First-principles data

| Formula | Symmetry | Case | Theory | Remark | Formation energy per atom [eV atom⁻¹] | observed |
|---|---|---|---|---|---|---|
| gamma-magnesium dihydride | Pbcn | Pbcn starting configuration | PET-OMAD-S (machine-learned potential) | - | -0.21 | MgH2 (P42/mnm): formation enthalpy -74 kJ/mol (from hydrogen-saturated metal and H2 gas, van't Hoff plot) |
| MgS2SeZn2 | I-4m2 | - | DFT (PBEsol) | - | -0.96 | - |
| CGaV2 | R3m | - | vdW-DF2 | - | -0.41 | - |
| Ga2N4SnZn | I-4 | - | DFT-LDA | - | -0.53 | - |
| C4N2Nb3Ti3 | P4mm | - | DFT (PBEsol) | - | -1.06 | - |
| InAsS | P21/m | - | PET-OMat-S (machine-learned potential) | - | -0.32 | - |
| Al2LaMgPt2 | P-3m1 | - | mBEEF | - | -1.09 | - |
| AuCs2H6In | Cm | - | rMS-RPBEl | doubtful: it includes the strain energy of another functional's geometry | -0.06 | - |
| BrS4Sb2Sc | C2/m | - | DFT-LDA | doubtful: it includes the strain energy of another functional's geometry | -0.98 | - |
| CaH4KRb | I4mm | - | r2SCAN+D3(BJ) | - | -0.46 | - |
| Be2SnSiAs4 | I-4 | - | DFT-LDA | - | -0.18 | - |
| Hf3ScN | Cmcm | - | r2SCAN+SOC | doubtful: it includes the strain energy of another functional's geometry | -0.77 | - |